Relaxed structures from a DFT study of interstitial Ni at the Ga core of the 90° Shockley partial in GaAs (F-43m)

They can include metastable forms and reference structures, such as a clean host or a free molecule. Learned potentials proposed many of the starting structures, and made any amorphous part.

The defect in the dipole's cell (As288Ga288Ni, charge -2), relaxed in r2SCAN:
577
Lattice="19.6274 -19.6999 0.0151 21.968 19.6999 -0.0305 0 0 16.0337" pbc="T T T"
As 20.432 -16.829 0.029
Ga 22.721 -16.003 0.027
As 15.681 -13.539 0.025
As 22.623 -13.548 0.018
Ga 17.998 -12.715 0.024
Ga 24.904 -12.694 0.01
As 10.984 -10.265 0.028
As 17.968 -10.252 0.014
As 24.866 -10.256 0.004
Ga 20.287 -9.436 0.011
As 20.318 -6.977 0.004
Ga 29.455 -6.263 0.014
Ga 8.575 -6.164 0.025
Ga 22.635 -6.155 0
Ga 15.698 -6.135 0
As 29.5 -3.852 0.001
As 8.478 -3.718 0.033
As 36.188 -3.729 0.04
Ga 3.806 -2.871 0.025
As 31.349 -0.615 0.049
As 38.153 -0.426 0.012
Ga 1.107 0.411 0.039
As 35.436 2.822 0.022
As 7.659 2.884 -0.003
As 21.15 2.87 -0.01
As 14.415 3.058 -0.006
Ga 23.487 3.695 -0.011
Ga 37.741 3.696 0.01
Ga 16.685 3.795 0.007
As 30.615 6.069 0.02
As 16.737 6.225 0.003
As 23.59 6.153 -0.004
Ga 32.946 6.94 0.011
Ga 19.027 7.019 -0.004
Ga 25.923 6.956 -0.001
As 12.137 9.43 -0.012
As 25.946 9.418 0
As 19.033 9.462 0.002
Ga 14.43 10.241 0.022
Ga 28.271 10.232 0.012
Ga 21.33 10.276 -0.005
As 21.281 12.728 -0.004
As 28.231 12.693 0
Ga 16.663 13.529 0.011
Ga 23.583 13.543 -0.006
As 23.472 15.997 -0.01
Ga 18.822 16.822 0.002
Ga 31.759 -2.977 0.105
As 3.445 -0.42 0.092
Ga 35.791 0.347 0.111
Ga 7.828 0.406 0.076
Ga 13.765 0.703 0.072
Ga 30.615 3.565 0.053
As 14.39 12.677 0.054
Ga 11.432 0.606 1.42
As 12.257 -3.619 1.889
As 15.078 -0.335 1.934
Ga 24.302 0.414 1.938
As 16.983 -16.824 2.033
Ga 19.28 -15.991 2.033
As 19.173 -13.536 2.024
As 26.055 -13.506 2
Ga 14.475 -12.749 2.03
Ga 21.476 -12.719 2.021
As 14.471 -10.265 2.017
As 21.437 -10.264 2.013
As 28.312 -10.249 1.996
Ga 30.624 -9.488 2.006
Ga 9.819 -9.409 2.037
Ga 16.801 -9.432 2.02
Ga 23.739 -9.439 2.012
As 30.609 -7.07 2.002
As 16.838 -6.962 2.016
As 23.758 -6.989 2.005
As 9.825 -6.918 2.024
Ga 26.063 -6.182 1.998
Ga 12.182 -6.092 1.961
Ga 19.174 -6.15 2.01
As 5.017 -3.679 2.038
As 19.297 -3.69 2.01
As 26.149 -3.732 1.99
Ga 21.636 -2.861 1.996
Ga 28.449 -2.928 1.981
Ga 14.672 -2.777 1.96
Ga 35.085 -2.805 2.043
As 28.769 -0.484 1.974
As 21.945 -0.412 1.984
As 34.522 -0.44 2.031
Ga 17.413 0.425 1.979
Ga 39.283 0.417 1.998
As 4.248 2.871 2.014
As 17.73 2.878 2.002
As 24.646 2.862 1.985
As 10.959 2.97 1.969
Ga 27.031 3.647 1.987
Ga 34.183 3.558 2.034
Ga 20.035 3.701 2
Ga 6.505 3.754 1.976
Ga 13.228 3.821 1.968
As 27.098 6.122 1.997
As 34.114 6.066 2.01
As 13.276 6.243 2.006
As 20.137 6.16 2
Ga 29.452 6.914 2.029
Ga 8.711 7.025 1.965
Ga 15.58 7.003 2.005
Ga 22.447 6.985 2
As 15.581 9.439 2.018
As 22.476 9.444 2.002
As 29.467 9.408 2.014
Ga 17.871 10.263 2.005
Ga 24.791 10.264 2.002
As 17.824 12.708 2.006
As 24.758 12.726 2.002
Ga 20.111 13.536 2.001
Ga 27.075 13.559 2.007
As 20 15.984 1.995
Ga 22.279 16.815 1.993
As 21.972 19.272 2.001
Ga 32.871 -6.194 2.074
As 32.848 -3.759 2.132
Ga 7.337 -2.808 2.072
Ga 4.629 0.419 2.087
As 31.757 2.731 2.097
As 7.003 -0.35 2.226
Ga 31.189 0.302 2.266
As 11.782 -0.381 3.664
Ga 11.18 -2.775 3.92
Ga 27.62 0.375 3.899
Ga 35.86 0.371 3.855
As 20.444 -16.825 4.036
Ga 22.735 -15.997 4.036
As 15.692 -13.54 4.028
As 22.625 -13.546 4.026
Ga 18.007 -12.714 4.027
Ga 24.916 -12.723 4.019
As 10.984 -10.275 4.035
As 17.976 -10.255 4.019
As 24.869 -10.277 4.014
Ga 27.163 -9.473 4.005
Ga 13.308 -9.405 4.017
Ga 20.293 -9.439 4.017
As 20.323 -6.982 4.011
As 27.157 -7.043 4.004
As 13.327 -6.918 3.998
Ga 29.467 -6.321 4.001
Ga 22.637 -6.156 4.008
Ga 15.675 -6.099 4.011
Ga 8.672 -6.014 4.032
As 29.458 -3.914 3.973
As 22.75 -3.702 4
As 36.228 -3.735 4.011
As 15.766 -3.625 4.01
As 8.693 -3.503 4.039
Ga 3.778 -2.882 4.032
Ga 25.068 -2.886 3.992
Ga 18.149 -2.841 4.007
As 3.438 -0.426 4.04
As 18.464 -0.393 4.028
As 25.317 -0.433 3.982
As 38.206 -0.422 4.007
Ga 1.123 0.417 4.02
Ga 14.075 0.424 4.014
Ga 20.825 0.424 4
As 28.159 2.802 4.014
As 35.456 2.831 4.022
As 14.297 2.891 3.963
As 21.161 2.872 4
As 7.579 3.008 4.012
Ga 16.596 3.699 3.997
Ga 23.499 3.697 3.989
Ga 37.758 3.701 4.002
Ga 9.855 3.841 3.981
As 16.689 6.153 4.006
As 23.604 6.161 3.998
As 9.85 6.263 3.972
Ga 32.948 6.928 4.014
Ga 12.148 7.032 4.007
Ga 18.989 6.973 4.001
Ga 25.938 6.978 3.995
As 19.012 9.425 4.003
As 12.137 9.456 4.009
As 25.974 9.451 4.001
Ga 14.437 10.241 4.02
Ga 21.311 10.254 4.005
Ga 28.307 10.288 4.007
As 14.409 12.671 4.034
As 21.269 12.708 4.004
As 28.306 12.775 4.003
Ga 16.681 13.525 4.011
Ga 23.57 13.53 4.004
As 23.452 15.984 4.001
Ga 18.856 16.823 4.004
Ga 30.6 3.556 4.088
As 30.609 6.061 4.058
Ga 31.675 -3.031 4.166
Ga 8.068 0.617 4.289
As 31.202 -0.635 4.672
Ga 10.304 0.605 5.323
As 28.893 -0.615 5.733
As 34.869 -0.452 5.925
As 10.949 2.921 5.934
As 16.978 -16.822 6.044
Ga 19.282 -15.994 6.044
As 19.173 -13.537 6.036
As 26.051 -13.502 6.041
Ga 14.515 -12.712 6.029
Ga 21.479 -12.721 6.034
As 21.438 -10.264 6.025
As 14.491 -10.244 6.016
As 28.313 -10.249 6.014
Ga 30.617 -9.47 6.029
Ga 9.821 -9.402 6.034
Ga 16.816 -9.419 6.018
Ga 23.741 -9.441 6.017
As 16.848 -6.955 6.005
As 23.76 -6.992 6.013
As 30.609 -7.044 6.027
As 9.827 -6.908 6.035
Ga 26.068 -6.199 6.012
Ga 12.173 -6.059 6.013
Ga 19.182 -6.147 6.01
As 26.14 -3.753 6.002
As 4.999 -3.704 6.026
As 19.305 -3.691 5.999
As 12.228 -3.569 6.013
Ga 28.446 -3.013 5.961
Ga 21.641 -2.862 6.002
Ga 35.094 -2.915 6.009
Ga 7.303 -2.813 6.025
Ga 14.64 -2.778 6.046
As 21.947 -0.413 5.999
Ga 24.27 0.433 5.99
Ga 39.319 0.425 5.996
As 4.236 2.876 6.033
As 17.705 2.872 6.006
As 24.628 2.877 6.001
Ga 13.238 3.726 5.978
Ga 20.024 3.693 6
Ga 26.994 3.687 5.984
Ga 34.263 3.674 6.031
Ga 6.498 3.757 6.04
As 34.164 6.142 6.019
As 13.264 6.173 5.993
As 20.13 6.154 6.006
As 27.086 6.151 6.007
Ga 8.713 7.017 5.993
Ga 15.561 6.978 6.009
Ga 22.444 6.976 6.002
Ga 29.435 6.953 6.029
As 15.574 9.421 6.019
As 22.472 9.434 6.007
As 29.462 9.436 6.018
Ga 17.869 10.24 6.008
Ga 24.789 10.252 6.006
As 17.833 12.683 6.003
As 24.752 12.712 6.005
Ga 20.116 13.53 6.011
Ga 27.067 13.541 6.002
As 20.013 15.982 6.007
Ga 22.292 16.822 6.012
As 22.023 19.285 6.017
Ga 32.905 -6.265 6.066
As 32.875 -3.838 6.111
As 6.755 -0.4 6.098
Ga 4.474 0.412 6.07
Ga 17.328 0.426 6.054
As 31.933 2.801 6.116
As 14.941 -0.328 6.161
Ga 32.611 0.412 6.369
As 10.19 -0.402 7.618
Ga 10.812 -2.786 7.921
As 25.488 -0.421 7.919
Ga 27.889 0.406 7.856
Ga 35.934 0.373 7.929
As 15.687 -13.536 8.041
As 22.635 -13.538 8.041
Ga 18.005 -12.709 8.038
Ga 24.918 -12.679 8.035
As 10.984 -10.259 8.043
As 17.971 -10.247 8.029
As 24.885 -10.236 8.026
Ga 13.316 -9.424 8.02
Ga 20.291 -9.431 8.027
Ga 27.193 -9.443 8.025
As 13.355 -6.95 7.993
As 20.322 -6.971 8.02
As 27.206 -6.994 8.02
Ga 29.51 -6.194 8.024
Ga 8.594 -6.124 8.041
Ga 15.7 -6.136 8.016
Ga 22.641 -6.15 8.016
As 36.227 -3.784 8.005
As 8.5 -3.667 8.043
As 15.825 -3.678 8.006
As 22.761 -3.69 8.008
As 29.565 -3.742 8.01
Ga 3.813 -2.873 8.048
Ga 18.186 -2.863 8.011
Ga 25.086 -2.863 7.997
As 18.529 -0.418 8.004
As 38.241 -0.434 8.006
Ga 20.851 0.425 7.998
As 28.196 2.847 7.965
As 35.456 2.819 8.034
As 7.638 2.878 8.019
As 21.152 2.875 8.008
As 14.374 3.008 8.006
Ga 23.488 3.703 8.005
Ga 37.764 3.704 8.025
Ga 9.884 3.766 7.957
Ga 16.654 3.765 8.01
As 30.61 6.096 8.03
As 9.852 6.2 7.983
As 16.717 6.2 8.014
As 23.591 6.16 8.012
Ga 32.948 6.948 8.018
Ga 12.147 6.987 7.997
Ga 19.012 7.003 8.012
Ga 25.925 6.966 8.015
As 12.137 9.416 8.002
As 19.024 9.448 8.017
As 25.952 9.43 8.016
Ga 14.434 10.214 8.029
Ga 21.325 10.265 8.014
Ga 28.278 10.251 8.024
As 21.281 12.718 8.016
As 28.246 12.717 8.015
Ga 16.688 13.479 8.007
Ga 23.585 13.538 8.014
As 23.478 15.992 8.014
Ga 18.851 16.801 8.011
As 20.445 -16.824 8.053
Ga 22.734 -15.996 8.052
As 3.469 -0.42 8.118
Ga 1.138 0.417 8.077
Ga 7.909 0.398 8.079
Ga 30.608 3.606 8.061
As 14.406 12.648 8.059
Ga 31.882 -3.016 8.175
Ga 13.899 0.624 8.24
As 32.449 -0.629 8.656
Ga 11.662 0.59 9.267
As 34.702 -0.608 9.801
As 12.241 -3.583 9.872
As 28.764 -0.471 9.925
Ga 24.346 0.42 9.95
As 11.002 2.901 9.924
As 19.175 -13.532 10.042
As 26.062 -13.511 10.025
Ga 14.474 -12.751 10.043
Ga 21.479 -12.714 10.039
As 14.469 -10.266 10.033
As 21.441 -10.258 10.03
As 28.318 -10.285 10.024
Ga 30.617 -9.5 10.015
Ga 16.801 -9.433 10.035
Ga 23.744 -9.431 10.03
As 30.602 -7.078 10.017
As 16.839 -6.964 10.033
As 23.769 -6.979 10.02
As 9.829 -6.904 10.039
Ga 26.076 -6.169 10.016
Ga 12.179 -6.062 9.961
Ga 19.175 -6.149 10.026
As 19.303 -3.689 10.025
As 26.167 -3.714 10.005
Ga 35.106 -3.024 10.025
Ga 21.644 -2.856 10.011
Ga 28.477 -2.927 10.012
Ga 14.679 -2.798 9.989
As 15.204 -0.384 10.046
As 21.983 -0.409 9.99
Ga 17.495 0.422 10.03
Ga 39.279 0.425 10.025
As 4.255 2.87 10.042
As 17.73 2.88 10.013
As 24.651 2.869 9.998
Ga 34.158 3.559 10.027
Ga 20.034 3.707 10.015
Ga 27.032 3.651 10.009
Ga 6.512 3.75 10.005
Ga 13.234 3.822 9.992
As 27.1 6.127 10.012
As 34.107 6.066 10.018
As 13.281 6.241 10.018
As 20.136 6.164 10.017
Ga 29.447 6.935 10.044
Ga 8.734 6.974 10.008
Ga 15.584 6.995 10.023
Ga 22.448 6.986 10.018
As 15.584 9.428 10.033
As 22.477 9.445 10.021
As 29.467 9.424 10.027
Ga 17.873 10.254 10.025
Ga 24.793 10.264 10.022
As 17.827 12.699 10.028
As 24.761 12.725 10.022
Ga 20.114 13.527 10.021
Ga 27.079 13.558 10.026
As 20.002 15.978 10.018
Ga 22.281 16.813 10.015
As 21.966 19.271 10.024
As 16.99 -16.82 10.051
Ga 19.29 -15.986 10.053
Ga 9.82 -9.397 10.05
Ga 32.893 -6.307 10.104
As 5.024 -3.68 10.059
Ga 7.344 -2.808 10.094
Ga 4.648 0.419 10.104
As 31.709 2.767 10.111
As 32.862 -3.887 10.195
As 7.025 -0.354 10.216
Ga 31.031 0.381 10.344
As 11.768 -0.384 11.583
Ga 11.195 -2.764 11.935
As 15.678 -13.549 12.044
As 22.623 -13.546 12.044
Ga 17.998 -12.721 12.043
Ga 24.916 -12.725 12.038
As 10.985 -10.269 12.047
As 17.97 -10.26 12.036
As 24.869 -10.278 12.031
Ga 27.167 -9.479 12.021
Ga 13.306 -9.394 12.028
Ga 20.288 -9.44 12.033
As 20.323 -6.982 12.025
As 27.158 -7.045 12.019
As 13.323 -6.905 12.003
Ga 29.465 -6.316 12.02
Ga 22.637 -6.152 12.021
Ga 15.677 -6.107 12.033
As 29.466 -3.904 12.005
As 22.758 -3.698 12.013
As 15.773 -3.64 12.037
Ga 25.076 -2.874 12.009
Ga 18.157 -2.843 12.025
As 3.428 -0.43 12.048
As 25.363 -0.424 11.994
As 38.084 -0.429 11.966
Ga 1.108 0.415 12.043
Ga 14.051 0.417 12.035
Ga 20.879 0.424 12.021
Ga 27.693 0.363 11.952
Ga 35.697 0.402 11.975
As 28.166 2.808 12.033
As 14.307 2.893 11.983
As 21.168 2.876 12.013
As 35.416 2.851 12.025
As 7.603 2.991 12.038
Ga 9.931 3.682 12.007
Ga 16.602 3.698 12.014
Ga 23.506 3.697 12.01
Ga 37.75 3.689 12.014
As 9.883 6.149 12.001
As 16.695 6.155 12.026
As 23.608 6.16 12.015
Ga 32.947 6.936 12.03
Ga 12.145 7.024 12.018
Ga 18.992 6.978 12.022
Ga 25.943 6.974 12.017
As 12.13 9.446 12.018
As 19.012 9.432 12.029
As 25.977 9.447 12.02
Ga 14.441 10.205 12.045
Ga 21.312 10.256 12.025
Ga 28.308 10.287 12.029
As 21.267 12.711 12.028
As 28.308 12.774 12.023
Ga 16.679 13.503 12.039
Ga 23.569 13.53 12.023
As 23.451 15.984 12.023
Ga 18.84 16.819 12.016
As 20.443 -16.826 12.057
Ga 22.735 -15.997 12.057
Ga 8.673 -6.013 12.053
As 36.218 -3.751 12.064
As 8.702 -3.503 12.058
Ga 3.779 -2.885 12.052
As 18.533 -0.4 12.062
Ga 30.586 3.604 12.119
As 30.603 6.092 12.072
As 14.415 12.629 12.078
Ga 31.692 -3.028 12.179
Ga 8.018 0.594 12.301
As 31.216 -0.627 12.577
Ga 10.249 0.477 13.267
As 28.908 -0.619 13.827
Ga 14.511 -12.708 14.049
Ga 21.468 -12.727 14.048
As 21.43 -10.269 14.04
As 28.313 -10.278 14.02
As 14.487 -10.239 14.029
Ga 30.611 -9.482 14.039
Ga 16.815 -9.422 14.038
Ga 23.732 -9.445 14.03
As 30.591 -7.061 14.045
As 16.849 -6.961 14.026
As 23.751 -6.995 14.027
Ga 26.057 -6.196 14.023
Ga 12.175 -6.056 14.027
Ga 19.182 -6.149 14.028
As 5 -3.708 14.043
As 19.309 -3.694 14.018
As 26.13 -3.749 14.019
As 12.224 -3.568 14.038
Ga 28.442 -3.022 14.009
Ga 21.647 -2.864 14.019
Ga 7.312 -2.829 14.047
As 34.802 -0.467 14.038
As 21.971 -0.417 14.023
Ga 24.297 0.423 14.015
Ga 39.207 0.411 14.013
As 4.24 2.872 14.048
As 11.099 2.914 14.043
As 17.711 2.88 14.027
As 24.634 2.87 14.021
Ga 20.028 3.694 14.015
Ga 27.004 3.672 14.02
Ga 13.324 3.827 14
As 27.09 6.14 14.028
As 34.161 6.15 14.035
As 13.301 6.248 14.01
As 20.135 6.155 14.023
Ga 8.727 6.983 13.99
Ga 15.596 7.016 14.033
Ga 22.448 6.974 14.019
As 22.474 9.434 14.025
As 29.462 9.432 14.04
Ga 24.79 10.249 14.023
Ga 17.878 10.268 14.034
As 17.827 12.712 14.045
As 24.75 12.709 14.022
Ga 20.11 13.548 14.029
Ga 27.065 13.536 14.02
As 19.995 16.001 14.03
Ga 22.277 16.83 14.025
As 21.952 19.286 14.016
As 16.955 -16.827 14.058
Ga 19.266 -16.003 14.056
As 19.161 -13.544 14.051
As 26.054 -13.512 14.054
Ga 9.822 -9.407 14.052
As 9.828 -6.915 14.052
Ga 32.884 -6.273 14.086
As 32.839 -3.853 14.139
Ga 35.05 -2.925 14.061
Ga 14.639 -2.774 14.064
As 6.724 -0.416 14.116
As 14.965 -0.325 14.149
Ga 4.45 0.407 14.081
Ga 17.347 0.431 14.054
As 31.92 2.813 14.104
Ga 6.506 3.749 14.057
Ga 34.234 3.684 14.064
Ga 29.436 6.95 14.062
As 15.59 9.447 14.053
Ga 32.548 0.413 14.311
Ni 11.602 0.898 15.114
As 10.039 -0.599 15.769
Ga 27.879 0.364 15.919
Ga 27.168 -9.469 16.023
Ga 13.315 -9.426 16.038
As 13.353 -6.952 16.01
As 27.161 -7.036 16.028
As 15.824 -3.676 16.023
As 22.752 -3.698 16.028
Ga 10.814 -2.901 16.002
Ga 18.184 -2.862 16.025
Ga 25.071 -2.864 16.021
As 18.517 -0.417 16.019
As 25.461 -0.427 15.97
Ga 20.843 0.422 16.012
As 28.199 2.82 15.999
Ga 9.91 3.784 15.982
As 9.853 6.218 16.003
Ga 12.151 7.004 16.018
